Simulation summary

* BaZnAl3, (100) film, about 13 Å thick, with Cd for the outermost Zn: HISS WF 3.65 eV
* A15 V3Ge (space group Pm-3n), Cr on the vanadium site (Cr_{V}), 1 out of 24: DFT-PBEsol density of states N(E) averaged over approximately EF ± 0.4 eV 1.240 states/eV per atom
* In4Ga2AsSb5 (space group P3m1), Hg on the In site (HgIn) (site 2 of 4), 1 out of 12: MACE-MPA-0 (machine-learned potential) substitution energy 0.51 eV
* Pb2Ca2SbBiS (space group I4mm): DFT-HSE06 calculated band gap 1.01 eV